Task: estimate the PBEsol result for the fcc Cu(111) / Ti-terminated Mn5Si3-type Ti5Si3(10-10) junction (listed bottom to top, common cell with 20:3 surface unit cells, peak strain 1.8%, successive crystals' close-packed directions rotated 3°) (remark: the same calculation in r2SCAN missed its lab check; an idealized interface).
Answer: work of adhesion between lower copper and upper Ti5Si3 3.33 J/m²

Task: estimate the PBEsol result for fcc-Rh(111)/rs-TiN(111)/fcc-Rh(111) with an N-terminated, 7-atomic-layer TiN film (stack listed bottom to top, 9:7:9 surface unit cells, maximum strain 1.2%, twist between close-packed rows of successive crystals 19° then 19°, leads twinned) (remark: the same calculation in r2SCAN missed its lab check; an idealized interface).
Answer: work of adhesion between the TiN and the upper Rh 2.46 J/m²

Task: estimate the r²SCAN result for the fcc Cu(111) / Nb-terminated A15 Nb3Al(001) junction (listed bottom to top, common cell with 15:3 surface unit cells, peak strain 1.7%, successive crystals' close-packed directions rotated 16°) (remark: this method missed its lab check; an idealized interface).
Answer: work of adhesion between lower copper and upper Nb3Al 3.32 J/m²

Q: What does r²SCAN give for the fcc Rh(111) / 7 atomic planes of Ta-terminated rock-salt TaN(111) / fcc Cu(111) junction (listed from the bottom up, matched at 12:9:13 surface cells, strained by up to 1.2%, each crystal's close-packed rows turned from the last one's by 30° then 14°) (remark: this method missed its lab check; an idealized interface; a layer is distorted or partly rebuilt; it has moments that may be an artifact; a lower structure may exist)?
A: The ideal work of adhesion between the TaN layer and the rhodium below it is 5.90 J/m² and the work of adhesion between the TaN and the upper Cu is 4.01 J/m².